We ran PBEsol+DMFT on V2Al in I4/mmm and found that its largest lasting magnetic moment of any d shell in the paramagnetic regime is 0.289 μ_B, its maximum instantaneous local moment of a d shell is 1.910 μ_B and its quasiparticle mass enhancement is 1.347.
We ran PBEsol+DMFT on CsCl-type CoSi in Pm-3m and found that its largest lasting magnetic moment of any d shell in the paramagnetic regime is 0.257 μ_B, its maximum instantaneous local moment of a d shell is 1.311 μ_B and its quasiparticle mass enhancement is 1.446.
We ran PBEsol+DMFT on BaSrRuCdO6 in Cm and found that its largest lasting magnetic moment of any d shell in the paramagnetic regime is 1.479 μ_B and its maximum instantaneous local moment of a d shell is 2.121 μ_B.
We ran PBEsol+DMFT on VRh in Cmmm and found that its largest lasting magnetic moment of any d shell in the paramagnetic regime is 0.376 μ_B, its maximum instantaneous local moment of a d shell is 1.895 μ_B and its quasiparticle mass enhancement is 1.396.
We ran PBEsol+DMFT on Zr3Rh2PdAl3 in P-62m and found that its largest lasting magnetic moment of any d shell in the paramagnetic regime is 0.023 μ_B, its maximum instantaneous local moment of a d shell is 1.224 μ_B and its quasiparticle mass enhancement is 1.020.
When MoAs in P-6m2 is calculated with PBEsol+DMFT, the largest lasting magnetic moment of any d shell in the paramagnetic regime is 0.095 μ_B, the maximum instantaneous local moment of a d shell is 1.748 μ_B and the quasiparticle mass enhancement is 1.109.
We ran PBEsol+DMFT on TiPt2Se6 in P-3m1 (at 8 GPa) and found that its largest lasting magnetic moment of any d shell in the paramagnetic regime is 0.155 μ_B, its maximum instantaneous local moment of a d shell is 1.495 μ_B and its quasiparticle mass enhancement is 1.130.
We ran PBEsol+DMFT on Ba2Mn2FeCoP4 in C222 (at 6 GPa) and found that its largest lasting magnetic moment of any d shell in the paramagnetic regime is 0.563 μ_B, its maximum instantaneous local moment of a d shell is 2.000 μ_B and its quasiparticle mass enhancement is 1.486.
When Zr3V3SiAs2 in P-62m (on the lattice of Zr3Ti3SiAs2) is calculated with PBEsol+DMFT, the largest lasting magnetic moment of any d shell in the paramagnetic regime is 1.066 μ_B, the maximum instantaneous local moment of a d shell is 2.161 μ_B and the quasiparticle mass enhancement is 1.922.
When MnHfBr6 in R-3 is calculated with PBEsol+DMFT, the largest lasting magnetic moment of any d shell in the paramagnetic regime is 4.859 μ_B and the maximum instantaneous local moment of a d shell is 4.874 μ_B.
We ran PBEsol+DMFT on FeCd2Ag in P4/mmm (+3% biaxial strain in the (001) plane, other dimensions held) and found that its largest lasting magnetic moment of any d shell in the paramagnetic regime is 2.393 μ_B and its maximum instantaneous local moment of a d shell is 2.594 μ_B.
We ran PBEsol+DMFT on ZrNi4Ag in F-43m (+1.2% biaxial strain in the (001) plane) and found that its largest lasting magnetic moment of any d shell in the paramagnetic regime is 0.111 μ_B, its maximum instantaneous local moment of a d shell is 1.016 μ_B and its quasiparticle mass enhancement is 1.578.
We ran PBEsol+DMFT on BaNbO3 in Cmmm (on the lattice of SrNbO3) and found that its largest lasting magnetic moment of any d shell in the paramagnetic regime is 0.181 μ_B, its maximum instantaneous local moment of a d shell is 1.481 μ_B and its quasiparticle mass enhancement is 1.220.
When VSnS2Se2 in P-3m1 (+2% biaxial strain in the (0001) plane) is calculated with PBEsol+DMFT, the largest lasting magnetic moment of any d shell in the paramagnetic regime is 1.091 μ_B, the maximum instantaneous local moment of a d shell is 2.027 μ_B and the quasiparticle mass enhancement is 2.026.
We ran PBEsol+DMFT on beta1-Ni3Si (-1% uniaxial strain along [110]) and found that its largest lasting magnetic moment of any d shell in the paramagnetic regime is 0.076 μ_B, its maximum instantaneous local moment of a d shell is 1.002 μ_B and its quasiparticle mass enhancement is 1.474.
When Zr2VC3 in Immm (on the lattice of Zr2TiC3) is calculated with PBEsol+DMFT, the largest lasting magnetic moment of any d shell in the paramagnetic regime is 0.186 μ_B, the maximum instantaneous local moment of a d shell is 1.758 μ_B and the quasiparticle mass enhancement is 1.148.
We ran PBEsol+DMFT on MnFe2Ni in I4/mmm (+1% biaxial strain in the (001) plane) and found that its largest lasting magnetic moment of any d shell in the paramagnetic regime is 1.630 μ_B, its maximum instantaneous local moment of a d shell is 2.574 μ_B and its quasiparticle mass enhancement is 2.952.
We ran PBEsol+DMFT on MnNi3Ga2 in P-3m1 and found that its largest lasting magnetic moment of any d shell in the paramagnetic regime is 3.504 μ_B and its maximum instantaneous local moment of a d shell is 3.662 μ_B.
We ran PBEsol+DMFT on PtPdNi4 in F-43m (on the lattice of MnPdNi4) and found that its largest lasting magnetic moment of any d shell in the paramagnetic regime is 0.522 μ_B, its maximum instantaneous local moment of a d shell is 1.041 μ_B and its quasiparticle mass enhancement is 2.696.
We ran PBEsol+DMFT on Ni2PdPt3Sb6 in R-3 and found that its largest lasting magnetic moment of any d shell in the paramagnetic regime is 0.089 μ_B, its maximum instantaneous local moment of a d shell is 0.971 μ_B and its quasiparticle mass enhancement is 1.119.
We ran PBEsol+DMFT on MnCoRhSn in Pmmm and found that its largest lasting magnetic moment of any d shell in the paramagnetic regime is 3.733 μ_B and its maximum instantaneous local moment of a d shell is 3.855 μ_B.
When CaF2-type CoSi2 is calculated with PBEsol+DMFT, the largest lasting magnetic moment of any d shell in the paramagnetic regime is 0.056 μ_B, the maximum instantaneous local moment of a d shell is 1.274 μ_B and the quasiparticle mass enhancement is 1.109.
When FeB in Cmcm (+1.2% biaxial strain in the (001) plane) is calculated with PBEsol+DMFT, the largest lasting magnetic moment of any d shell in the paramagnetic regime is 1.032 μ_B, the maximum instantaneous local moment of a d shell is 1.953 μ_B and the quasiparticle mass enhancement is 2.858.
We ran PBEsol+DMFT on CoSn2 in I4/mcm and found that its largest lasting magnetic moment of any d shell in the paramagnetic regime is 0.177 μ_B, its maximum instantaneous local moment of a d shell is 1.392 μ_B and its quasiparticle mass enhancement is 1.358.
When PdAuNiSn2 in P3m1 is calculated with PBEsol+DMFT, the largest lasting magnetic moment of any d shell in the paramagnetic regime is 0.074 μ_B, the maximum instantaneous local moment of a d shell is 0.957 μ_B and the quasiparticle mass enhancement is 1.175.
We ran PBEsol+DMFT on CoIrGe2 in Pmc21 and found that its largest lasting magnetic moment of any d shell in the paramagnetic regime is 0.144 μ_B, its maximum instantaneous local moment of a d shell is 1.356 μ_B and its quasiparticle mass enhancement is 1.204.
When ZrCrGe in I4/mmm is calculated with PBEsol+DMFT, the largest lasting magnetic moment of any d shell in the paramagnetic regime is 0.717 μ_B, the maximum instantaneous local moment of a d shell is 2.122 μ_B and the quasiparticle mass enhancement is 1.561.
When MoAl in P4/nmm is calculated with PBEsol+DMFT, the largest lasting magnetic moment of any d shell in the paramagnetic regime is 0.070 μ_B, the maximum instantaneous local moment of a d shell is 1.739 μ_B and the quasiparticle mass enhancement is 1.082.
We ran PBEsol+DMFT on V3Te2 in I4/mmm and found that its largest lasting magnetic moment of any d shell in the paramagnetic regime is 0.272 μ_B, its maximum instantaneous local moment of a d shell is 1.968 μ_B and its quasiparticle mass enhancement is 1.335.
When Mn2FeZn in F-43m is calculated with PBEsol+DMFT, the largest lasting magnetic moment of any d shell in the paramagnetic regime is 3.359 μ_B and the maximum instantaneous local moment of a d shell is 3.563 μ_B.
When VPd3 in Pm-3m is calculated with PBEsol+DMFT (remark: not the ground state), the largest lasting magnetic moment of any d shell in the paramagnetic regime is 1.741 μ_B, the maximum instantaneous local moment of a d shell is 2.448 μ_B and the quasiparticle mass enhancement is 2.606.
When Nb2CuCS2 in P3m1 is calculated with PBEsol+DMFT, the largest lasting magnetic moment of any d shell in the paramagnetic regime is 0.090 μ_B, the maximum instantaneous local moment of a d shell is 1.674 μ_B and the quasiparticle mass enhancement is 1.066.